Computed values

methylated amorphous SiO2 (a model of SiOCH), with 2.8 Si-CH3 and 1.4 OH per nm², bis(cyclopentadienyl)ruthenium adsorbed, 1.45 nm² cell
functional: r2SCAN+rVV10
remark: one patch of a glass that a learned potential made; the slab may have a lower form
change in the cell's dipole moment on adsorption (positive if its positive end points outward): 0.13 e Å
zero-point correction to the adsorption energy: 0.04 eV
harmonic entropy of adsorption (250 °C, 1 bar): -164 J/(mol K)

bare Ru(0001) slab, NH3 adsorbed on a full inhibitor layer of acetylacetone (enol) (bound by Hacac → C5H7O2* + ½ H2; 2.5 per nm²), cell footprint 1.57 nm²
functional: r2SCAN+rVV10
change in the cell's dipole moment on adsorption (positive if its positive end points outward): 0.16 e Å
change in work function on adsorption: -0.18 eV
zero-point correction to the adsorption energy: 0.15 eV
harmonic entropy of adsorption (250 °C, 1 bar): -166 J/(mol K)

amorphous WO3 with 4.1 OH per nm² (a model of tungsten's native oxide), carrying the product of O-H* + Ru(EtCp)2 → O-Ru(EtCp)* + EtCpH, H2 adsorbed, 1.46 nm² cell
functional: r2SCAN+rVV10
remark: one patch of a glass that a learned potential made
change in the cell's dipole moment on adsorption (positive if its positive end points outward): 0.17 e Å
zero-point correction to the adsorption energy: 0.15 eV
harmonic entropy of adsorption (250 °C, 1 bar): -122 J/(mol K)

amorphous Si3N4 with 4.3 NH2 and 4.3 NH per 100 Å² of surface, (dimethylamino)dimethyl(octyl)silane adsorbed, cell footprint 2.33 nm²
functional: r2SCAN+rVV10
remark: one patch of a glass that a learned potential made; the slab has a lower form
change in the cell's dipole moment on adsorption (positive if its positive end points outward): -0.01 e Å
zero-point correction to the adsorption energy: 0.05 eV
harmonic entropy of adsorption (250 °C, 1 bar): -233 J/(mol K)

bare TiN(100) surface, chlorotrimethylsilane adsorbed, cell footprint 1.16 nm²
functional: r2SCAN+rVV10
remark: its electronic state is in doubt
change in the cell's dipole moment on adsorption (positive if its positive end points outward): 0.38 e Å
change in work function on adsorption: -0.61 eV
zero-point correction to the adsorption energy: 0.01 eV
harmonic entropy of adsorption (250 °C, 1 bar): -154 J/(mol K)

a-HfO2 with a surface OH coverage of 6.7 per nm², tetrakis(tert-butoxo)hafnium adsorbed, cell footprint 2.39 nm²
functional: r2SCAN+rVV10
remark: one patch of a glass that a learned potential made
change in the cell's dipole moment on adsorption (positive if its positive end points outward): 0.34 e Å
zero-point correction to the adsorption energy: 0.18 eV
harmonic entropy of adsorption (250 °C, 1 bar): -336 J/(mol K)

a-Ta2O5 with a surface OH coverage of 4.7 per nm², H2 adsorbed on a full inhibitor layer of butylphosphonic acid (bound by BuPO3H2 + OH* → PC4H10O3* + H2O; 4.7 per nm²), cell footprint 1.27 nm²
functional: r2SCAN+rVV10
remark: one patch of a glass that a learned potential made; the reference surface relaxed to a lower form; the slab has a lower form
change in the cell's dipole moment on adsorption (positive if its positive end points outward): -0.01 e Å
zero-point correction to the adsorption energy: 0.07 eV
harmonic entropy of adsorption (250 °C, 1 bar): -85 J/(mol K)

bare WC(0001), ending in W, H2 adsorbed, cell footprint 0.88 nm²
functional: r2SCAN+rVV10
change in the cell's dipole moment on adsorption (positive if its positive end points outward): 0.09 e Å
change in work function on adsorption: -0.19 eV
zero-point correction to the adsorption energy: 0.12 eV
harmonic entropy of adsorption (250 °C, 1 bar): -106 J/(mol K)

hydroxylated m-ZrO2(-111) surface (4.5 bridging OH/nm²), 3-hexyne adsorbed, cell footprint 1.33 nm²
functional: r2SCAN+rVV10
change in the cell's dipole moment on adsorption (positive if its positive end points outward): 0.18 e Å
zero-point correction to the adsorption energy: 0.02 eV
harmonic entropy of adsorption (250 °C, 1 bar): -170 J/(mol K)

bare Cu(111) slab, (dimethylamino)trimethylsilane adsorbed, cell footprint 0.88 nm²
functional: r2SCAN+rVV10
change in the cell's dipole moment on adsorption (positive if its positive end points outward): 0.65 e Å
change in work function on adsorption: -1.33 eV
zero-point correction to the adsorption energy: 0.00 eV
harmonic entropy of adsorption (250 °C, 1 bar): -189 J/(mol K)

Si(110), with one H on each top Si atom, MoO2Cl2 adsorbed, 1.25 nm² cell
functional: r2SCAN+rVV10
change in the cell's dipole moment on adsorption (positive if its positive end points outward): -0.14 e Å
zero-point correction to the adsorption energy: 0.01 eV
harmonic entropy of adsorption (250 °C, 1 bar): -158 J/(mol K)

bare W(110) slab, imidazole adsorbed, cell footprint 1.13 nm²
functional: r2SCAN+rVV10
change in the cell's dipole moment on adsorption (positive if its positive end points outward): 0.58 e Å
change in work function on adsorption: -0.94 eV
zero-point correction to the adsorption energy: -0.04 eV
harmonic entropy of adsorption (250 °C, 1 bar): -208 J/(mol K)

AlN(0001) with 75% of the surface Al atoms bearing NH2 and 25% bearing NH3, tricarbonyl(trimethylenemethane)ruthenium adsorbed, cell footprint 1.00 nm²
functional: r2SCAN+rVV10
remark: the polar slab has an unscreened field
change in the cell's dipole moment on adsorption (positive if its positive end points outward): 0.04 e Å
zero-point correction to the adsorption energy: 0.01 eV
harmonic entropy of adsorption (250 °C, 1 bar): -171 J/(mol K)

bare Co(0001), MoOF4 adsorbed, 0.84 nm² cell
functional: r2SCAN+rVV10
remark: the adsorbed molecule has a nearly broken bond
change in the cell's dipole moment on adsorption (positive if its positive end points outward): -0.38 e Å
change in work function on adsorption: 0.83 eV
zero-point correction to the adsorption energy: -0.03 eV
harmonic entropy of adsorption (250 °C, 1 bar): -175 J/(mol K)

a-Al2O3 with a surface OH coverage of 7.2 per nm², GeH4 adsorbed, cell footprint 1.11 nm²
functional: r2SCAN+rVV10
remark: includes a surface proton's move; one patch of a glass that a learned potential made; the slab has a lower form
change in the cell's dipole moment on adsorption (positive if its positive end points outward): -0.01 e Å
zero-point correction to the adsorption energy: 0.06 eV
harmonic entropy of adsorption (250 °C, 1 bar): -120 J/(mol K)

amorphous MoO3 with 4.1 OH per nm² (a model of molybdenum's native oxide), carrying the product of O-H* + MoO2Cl2 → O-MoO2Cl* + HCl, H2 adsorbed, 1.46 nm² cell
functional: r2SCAN+rVV10
remark: one patch of a glass that a learned potential made; the precursor's own reaction is doubtful
change in the cell's dipole moment on adsorption (positive if its positive end points outward): -0.12 e Å
zero-point correction to the adsorption energy: 0.03 eV
harmonic entropy of adsorption (250 °C, 1 bar): -50 J/(mol K)

bare Pt(111) slab, MoOF4 adsorbed, cell footprint 1.07 nm²
functional: r2SCAN+rVV10
remark: its electronic state is in doubt
change in the cell's dipole moment on adsorption (positive if its positive end points outward): -0.10 e Å
change in work function on adsorption: 0.17 eV
zero-point correction to the adsorption energy: 0.00 eV
harmonic entropy of adsorption (250 °C, 1 bar): -152 J/(mol K)

GaN(0001) with 75% of the surface Ga atoms bearing OH and 25% bearing H2O, aniline adsorbed, cell footprint 1.05 nm²
functional: r2SCAN+rVV10
remark: the polar slab has an unscreened field; the slab has a lower form
change in the cell's dipole moment on adsorption (positive if its positive end points outward): 0.20 e Å
zero-point correction to the adsorption energy: 0.05 eV
harmonic entropy of adsorption (250 °C, 1 bar): -178 J/(mol K)

wurtzite-type CoO(0001) surface with a bridging OH coverage of 5.7 nm⁻² (model of the native oxide of Co), tetrakis(ethylmethylamido)hafnium adsorbed, cell footprint 1.40 nm²
functional: r2SCAN+rVV10
remark: includes a rearrangement of the surface
change in the cell's dipole moment on adsorption (positive if its positive end points outward): 0.11 e Å
zero-point correction to the adsorption energy: 0.16 eV
harmonic entropy of adsorption (250 °C, 1 bar): -308 J/(mol K)

bare Mo(110), butylphosphonic acid adsorbed, 1.12 nm² cell
functional: r2SCAN+rVV10
change in the cell's dipole moment on adsorption (positive if its positive end points outward): 0.64 e Å
change in work function on adsorption: -1.06 eV
zero-point correction to the adsorption energy: -0.05 eV
harmonic entropy of adsorption (250 °C, 1 bar): -209 J/(mol K)